Calculated properties

Calculations on orthorhombic CSiO4 [Cmmm] with PBEsol+U yield a mean electron mass of 0.48 m_e. With LDA, we obtain for orthorhombic YSc2Ga2N5 [Imm2] (uniaxial [001] strain of +0.8%) a mean electron mass of 0.29 m_e. With PBEsol, we obtain for trigonal ordered Sc0.5Al0.5N [P3m1] (uniaxial [11-20] strain of -1.2%) (remark: doubtful) a mean electron mass of 0.81 m_e. Calculations on cubic Pb2SnTiO6 [Fm-3m] with PBEsol yield a mean electron mass of 0.28 m_e. With PBE, we obtain for HfZr3O8 [C222] a mean electron mass of 0.64 m_e. Calculations on rutile MgF2 [P42/mnm] (-0.8% uniaxial strain along [110]) with PBE yield a mean electron mass of 0.53 m_e. Calculations on double perovskite Cs2CuBiCl6 with PBE+D3 yield a mean electron mass of 0.38 m_e. With revPBE, we obtain for KGaF4 [I-4m2] a mean electron mass of 0.76 m_e. With PBEsol, we obtain for rhombohedral ScAl3O6 [R-3] a mean electron mass of 1.09 m_e. Calculations on rhombohedral Zr3Si3N8 [R3] with LDA yield a mean electron mass of 1.06 m_e. Calculations on trigonal ordered Hg0.25Zn0.75Te [P3m1] (-1.5% biaxial strain parallel to (11-20)) with PBEsol yield a mean electron mass of 0.05 m_e. With PBE+U+D3, we obtain for monoclinic Cu2InAlO4 [C2/m] (-0.5% biaxial strain parallel to (010)) a mean electron mass of 0.47 m_e.